Formula & Case & Theory & Remark & Maximum change in C–C bond length upon adsorption [angstrom] \\
\hline
Mo(C₆H₆)₂ on Ru(0001) precovered with 0.25 ML O in hcp sites, (2×2) cell & coverage 0.99 × 10¹⁴ cm⁻², molecular state & r2SCAN+rVV10 & partly dissociated, with a bond stretched by over 18%; at best metastable, as a reacted form is lower in r2SCAN+rVV10; a bond of the surface opens & -0.046 \\